First-principles data

crystal; space group; functional; shortest interatomic distance involving Bi [Å]
monoclinic barium bismuthate; C2/m, no. 12; PBEsol; 2.141
monoclinic Ba2BiSbO6; -; r2SCAN; 2.320
monoclinic NaBiO3 (sodium bismuthate); C2/m, no. 12; r2SCAN; 2.111
monoclinic BiSe (bismuth monoselenide); P2_1/c, no. 14; PBE+D3(BJ); 2.762
α-bismuth monoiodide; -; r2SCAN+D3(BJ); 3.026